Computed values

## AlCa on amorphous HfO2
r2SCAN with HSE06 band edges results
remark: a learned potential made the glass; doubtful
p-type SBH: 4.695 eV

## La5Si3 on Si(111), with segregated Mg
r2SCAN results
interfacial energy per unit area (γ_int): 0.03 J m⁻²

## I4/mcm CuAl2(110)/I4/mcm Ta2Ni(110) stack
r2SCAN+rVV10 results
work per unit area to separate the interface into two free surfaces: 4.81 J m⁻²
shortest interfacial contact distance: 2.69 angstrom
contact potential difference: 0.52 eV

## InP(100)/LaPt5 interface
r2SCAN with HSE06 band edges results
remark: this method failed its lab check
n-type SBH: 0.36 eV
p-type SBH: 0.98 eV

## P63/mmc MoSe2(0001)/Pca21 Bi2MoO6(100) interface
r2SCAN+rVV10 with HSE06 band edges results
valence-band offset (MoSe2 minus Bi2MoO6): 2.31 eV
conduction-band offset (MoSe2 minus Bi2MoO6): 0.66 eV

## N_Si at the Y3Si5(0001)/Si(111) interface, 1.3 × 10¹⁴ atoms per square centimeter
r2SCAN results
remark: another sort of site lies lower; a lone dopant may differ; an idealized interface; this method failed its lab check
impurity energy at the interface relative to the Si interior: -1.81 eV
E_seg (relative to bulk Y3Si5): -0.83 eV
energy to move the dopant from the silicon interior to the Y3Si5 interior: -0.98 eV
ΔSBH for electrons (doped − undoped): 0.00 eV

## a-LaNbO4 on 4H-SiC
r2SCAN with hybrid band edges results
remark: a learned potential made the glass
valence band offset (hole barrier): 2.347 eV

## I4/mmm In(101)/P31c Ge3N4(10-10) stack
r2SCAN+rVV10 results
shortest interfacial contact distance: 2.08 angstrom
interface dipole: -0.94 eV